Computed values

Task: estimate the r2SCAN+rVV10 result for the band of the bend of OH bonded to Si (mixed with the Si-O stretch of O bonded to Ru and Si; motion of the slab's own bonds; the 2nd highest in wavenumber of 3 such; one mode per cell) at the reacting site after the step O-Ru(C5H5)(CO)2* + H2O → O-Ru(OH)(CO)2* + CpH (earlier: RuCpEt(CO)2 binds at O-H and loses Et as C2H6) on OH-terminated α-cristobalite SiO2(101) with 4.9 single Si-OH groups per nm² (cell covering 1.6 square nanometres) (remark: such values missed their lab check in r2SCAN+rVV10; the product may have lower forms).
Answer: harmonic wavenumber 1021 cm-1